First-principles data

Q: What does B3LYP-D4/C-PCM with no outer waters give for aqueous [Ba(C3H2O4)(H2O)8] (tricapped trigonal prismatic, singlet, ligand bound by 1 carboxyl O; ligand, in any protonation state: malonate)?
A: The oxygen–hydrogen bond length for the most positive hydrogen is 0.970 angstrom, the E_ZPE is 631.8 kJ/mol and the barium coordination number (CN) is 9.

Task: estimate the B3LYP-D4/C-PCM with no outer waters result for [AgBr(H2O)2] in water (distorted T-shaped, singlet).
Answer: oxygen–hydrogen bond length for the most positive hydrogen 0.971 angstrom, E_ZPE 123.8 kJ/mol and silver coordination number (CN) 3

Task: estimate the B3LYP-D4/C-PCM with no outer waters result for the aqueous [Sn(SO4)(OH)(H2O)2]⁻ ion (distorted seesaw, singlet, ligand bound by 1 sulfuryl O; ligand, in any protonation state: sulfate).
Answer: oxygen–hydrogen bond length for the most positive hydrogen 0.971 angstrom, E_ZPE 207.3 kJ/mol and tin coordination number (CN) 4

Q: What does B3LYP-D4/C-PCM with no outer waters give for the aqueous [VO(C6H5O7)(H2O)2]⁻ ion (distorted octahedral, doublet, ligand bound by 1 alcohol O and 2 carboxyl O, protonated at carboxyl O; ligand, in any protonation state: citrate)?
A: The oxygen–hydrogen bond length for the most positive hydrogen is 0.971 angstrom, the E_ZPE is 450.1 kJ/mol and the vanadium coordination number (CN) is 6.

Q: What does B3LYP-D4/C-PCM with no outer waters give for the aqueous species Ni(NH3)(H2O)5³⁺ (octahedral, doublet)?
A: The oxygen–hydrogen bond length for the most positive hydrogen is 0.977 angstrom, the E_ZPE is 443.8 kJ/mol and the nickel coordination number (CN) is 6.

Q: What does B3LYP-D4/C-PCM with no outer waters give for the aqueous [AsO(C2H3O2)2(OH)2]⁻ ion (trigonal bipyramidal, singlet, ligand bound by 2 carboxyl O; ligand, in any protonation state: acetate)?
A: The oxygen–hydrogen bond length for the most positive hydrogen is 1.007 angstrom, the E_ZPE is 349.6 kJ/mol and the arsenic coordination number (CN) is 5.

Q: What does B3LYP-D4/C-PCM with no outer waters give for [Hf(C3H6NO3)(OH)3(H2O)] in water (distorted octahedral, singlet, ligand bound by 1 alcohol O and 1 carboxyl O, protonated at amine N; ligand, in any protonation state: L-serinate)?
A: The oxygen–hydrogen bond length for the most positive hydrogen is 0.972 angstrom, the E_ZPE is 433.1 kJ/mol and the hafnium coordination number (CN) is 6.